Calculated properties

MnFePtGa in F-43m; MACE-MPA-0 (machine-learned potential); lowest optical phonon at the zone centre (negative if imaginary) 144.2 cm⁻¹
LaSi2NbO8 in I-4m2; SevenNet-l3i5 (machine-learned potential); lowest optical phonon at the zone centre (negative if imaginary) 85.01 cm⁻¹
monoclinic Hf3S5Se in Cm, No. 8; SevenNet-0+D3(BJ) (machine-learned potential); lowest optical phonon at the zone centre (negative if imaginary) 51.00 cm⁻¹
trigonal Hf2TiC3 in P-3m1, No. 164; PET-OMAD-S (machine-learned potential); lowest optical phonon at the zone centre (negative if imaginary) 115.5 cm⁻¹
trigonal Cs5RbCl6 in P-3m1, No. 164; PBEsol; lowest optical phonon at the zone centre (negative if imaginary) 23.97 cm⁻¹
monoclinic ScCu2InO4 in C2/m, No. 12; MACE-MPA-0 (machine-learned potential); lowest optical phonon at the zone centre (negative if imaginary) 80.60 cm⁻¹
tetragonal NiCuAl2 in P4/mmm, No. 123; PBE; lowest optical phonon at the zone centre (negative if imaginary) 143.4 cm⁻¹
tetragonal PtNiGeSi in P4mm, No. 99; PBE; lowest optical phonon at the zone centre (negative if imaginary) 78.46 cm⁻¹
Fe2CoNi in P4/mmm; MACE-MPA-0 (machine-learned potential); lowest optical phonon at the zone centre (negative if imaginary) 166.9 cm⁻¹
rhombohedral Ni2Al5 in R-3m, No. 166; PBE; lowest optical phonon at the zone centre (negative if imaginary) 67.00 cm⁻¹
rhombohedral SnGeSeTe in R3m, No. 160; PBEsol; lowest optical phonon at the zone centre (negative if imaginary) 71.31 cm⁻¹
rhombohedral CdZn4Te5 in R3m, No. 160; bond-order (force field); lowest optical phonon at the zone centre (negative if imaginary) 32.39 cm⁻¹